First-principles data

At the r2SCAN+U level, rhombohedral NiPt(BO3)2 in R-3 shows a fully spin-polarised energy range at the top of the valence band of 0.01 eV and an absolute difference between majority- and minority-spin CBM energies of 0.13 eV.
According to r2SCAN+U+rVV10, C2H20CuLi2N6O22P6 in P-1 has a fully spin-polarised energy range at the top of the valence band of 0.08 eV and an absolute difference between majority- and minority-spin CBM energies of 2.71 eV.
At the r2SCAN+U level, Ba2ThPuO6 in C2/m shows a fully spin-polarised energy range at the top of the valence band of 1.10 eV and an absolute difference between majority- and minority-spin CBM energies of 1.07 eV.
At the r2SCAN level, monoclinic BaAgZnF6 in C2 shows a fully spin-polarised energy range at the top of the valence band of 0.20 eV and an absolute difference between majority- and minority-spin CBM energies of 3.43 eV.
At the r2SCAN+U level, monoclinic VF3 in P21/c shows a fully spin-polarised energy range at the top of the valence band of 3.80 eV and an absolute difference between majority- and minority-spin CBM energies of 1.16 eV.
According to r2SCAN+U, rhombohedral CrNb3(PO4)6 in R3 has a fully spin-polarised energy range at the top of the valence band of 0.80 eV and an absolute difference between majority- and minority-spin CBM energies of 0.01 eV.
According to r2SCAN+U+rVV10, monoclinic PuTiCl6 in C2/m has a fully spin-polarised energy range at the top of the valence band of 2.23 eV and an absolute difference between majority- and minority-spin CBM energies of 0.85 eV.
According to r2SCAN, orthorhombic Eu3SbO7 in Cmcm has a fully spin-polarised energy range at the top of the valence band of 1.00 eV and an absolute difference between majority- and minority-spin CBM energies of 2.89 eV.
According to r2SCAN+rVV10, Ba2InNpS6 in P21/c has a fully spin-polarised energy range at the top of the valence band of 0.54 eV and an absolute difference between majority- and minority-spin CBM energies of 1.11 eV.
At the r2SCAN level, Fr2ReF7 in C2/c shows a fully spin-polarised energy range at the top of the valence band of 2.53 eV and an absolute difference between majority- and minority-spin CBM energies of 0.75 eV.
According to r2SCAN+rVV10, C8H14CuN4O8 in P21/c has a fully spin-polarised energy range at the top of the valence band of 0.30 eV and an absolute difference between majority- and minority-spin CBM energies of 1.54 eV.
According to r2SCAN+U, tetragonal CsV4Se8O24Cl in I4 has a fully spin-polarised energy range at the top of the valence band of 1.30 eV and an absolute difference between majority- and minority-spin CBM energies of 0.59 eV.
At the r2SCAN+rVV10 level, cubic Fr2RbYbCl6 in Fm-3m shows a fully spin-polarised energy range at the top of the valence band of 0.16 eV and an absolute difference between majority- and minority-spin CBM energies of 4.56 eV.
At the r2SCAN+U level, trigonal Ba3MnTi2O8 in P-3m1 shows a fully spin-polarised energy range at the top of the valence band of 1.32 eV and an absolute difference between majority- and minority-spin CBM energies of 0.09 eV.
According to r2SCAN+rVV10, orthorhombic UBr2Cl in Cmcm has a fully spin-polarised energy range at the top of the valence band of 2.74 eV and an absolute difference between majority- and minority-spin CBM energies of 0.72 eV.
At the r2SCAN+U level, monoclinic TlPuVO6 in C2 shows a fully spin-polarised energy range at the top of the valence band of 0.01 eV and an absolute difference between majority- and minority-spin CBM energies of 0.38 eV.